Simulation summary

When BaSrSbCl (No. 160) is calculated with HISS, the atomic volume is 37.7 Å^3/atom.